rev-vdW-DF2 gives substitutional N on one Se site with an adjacent Se vacancy on the opposite side of free-standing monolayer 2H-MoSe$_{2}$ (remark: not checked against measurements) an uncharged-defect formation energy (μ from N$_{2}$ gas and solid Se) of 3.11 eV. rev-vdW-DF2 predicts that Ni_ad on free-standing ML 2H-WSe$_{2}$ (remark: not checked against measurements) has an uncharged-defect formation energy (μ_Ni from bulk fcc Ni) of 2.08 eV. HSE06 hybrid DFT predicts that Ag on Mo's site in free-standing monolayer 2H-MoS2 (remark: not checked against measurements) has a neutral formation energy relative to fcc Ag and bcc Mo of 7.56 eV. HSE06 hybrid DFT predicts that CN on S's site in free-standing monolayer 2H-WS2 (remark: a lower bound, as the guest's own compounds aren't counted; not checked against measurements) has a formation energy in the neutral charge state in the W-rich limit, with C referenced to graphite and N to gas-phase N$_{2}$ of 2.70 eV and a formation energy in the neutral charge state in the S-rich limit, with C referenced to graphite and N to gas-phase N$_{2}$ of 4.07 eV. HSE06 hybrid DFT predicts that Y_ad on free-standing ML 2H-MoTe$_{2}$ (remark: not checked against measurements) has a formation energy of the neutral defect relative to hcp Y of 2.35 eV.